First-principles data

At the PBE+D3(BJ) level, Se at the Te position in TaTe2 (P6_3/mmc, #194) (1 in 16) (remark: doubtful: the cells may differ in a second way, such as a distortion that only some of them made, so their differences needn't come from the stated change) shows a substitutional energy of -0.74 eV.
According to r2SCAN meta-GGA, neutral antisite Al on the Ti sublattice (next to 6 Al, 2 Ga and 4 Ti) in Ti6GaAl5 (C2/m, #12) (36-atom cell, from the pure elements) (remark: doubtful: it includes the strain energy of another functional's geometry) has a formation energy of 0.30 eV.
At the DFT (PBEsol) level, ordered Hf0.5Zr0.5N (P4/mmm, #123) shows a cell length a of 3.199 Å, a cell parameter along the c axis of 4.520 Å, a density of 10.69 g/cm3, an average distance from each atom to its closest neighbor of 2.260 Å and a closest atom–atom distance of 2.260 Å.
According to MACE-MPA-0 (machine-learned potential), a neutral native Mg interstitial in sodalite-type MgO (24-atom cell, Mg-rich) has a formation energy of 1.98 eV.